Simulation summary

MgAgSr2 in #38, fixed Sr2AgZn cell; DFT (LDA); N(E) within ~0.2 eV of EF 0.661 states/eV per atom; mean Fermi velocity ⟨vF⟩ 4.086 10⁵ m/s
RhNiAg4 in Pmmm; N12; N(E) within ~0.2 eV of EF 0.757 states/eV per atom; spin polarisation near the Fermi level -19.05 %; largest local magnetic moment (spin contribution) 0.470 Bohr magnetons
L12 Ir3Ta; DFT (LDA); N(E) within ~0.2 eV of EF 0.356 states/eV per atom; mean Fermi velocity ⟨vF⟩ 6.294 10⁵ m/s
CuMoNbTi in #216, -1% biaxial strain parallel to (001); HSEsol; N(E) within ~0.2 eV of EF 0.736 states/eV per atom; mean Fermi velocity ⟨vF⟩ 4.192 10⁵ m/s; strain-induced change in total energy 1.653 meV/atom; average in-plane stress (tensile positive) -1.952 GPa
Co3LuB2 in #191; DFT-HSE06; N(E) within ~0.2 eV of EF 0.301 states/eV per atom
ordered Hf0.5Zr0.5Ni2B2 in #65, [001]–[010] shear strain: +1.2%; DFT (LDA); N(E) within ~0.2 eV of EF 0.549 states/eV per atom
ordered Sn0.375Si0.125Ge0.5 in #38; AM05; N(E) within ~0.2 eV of EF 0.079 states/eV per atom
NiRuSi2 in #8; MVS; N(E) within ~0.2 eV of EF 0.295 states/eV per atom; mean Fermi velocity ⟨vF⟩ 3.290 10⁵ m/s